Simulation summary

| Formula | Space group | Method | Result |
|---|---|---|---|
| tetragonal Al2RhNi | P4/mmm | BEEF-vdW | ΔEf -0.8 eV atom⁻¹ |
| cubic AlNi2V | Fm-3m | BLYP | DOS within ~0.2 eV of EF 0.928 states/eV per atom; mean Fermi speed 2.370 10⁵ m/s |